| formula | space group | method | remark | energy of mixing from Fe3Pt and Cu3Pt in the Pm-3m structure [meV/atom] |
|---|---|---|---|---|
| FeCu₂Pt | P4/mmm | EAM (force field) | doubtful: the cell and its end members may not have kept one structure | 3.491 |